First-principles data

Within RPBE, Ni₃Sn₄ (C2/m, no. 12) (Ni3Sn4-type structure, axes b < c < a, β = 105°, in shear on (100) along [010], other stresses relaxed) (remark: not checked against measurements) is found to have an engineering shear strain γm corresponding to the stress maximum of 23.3 %.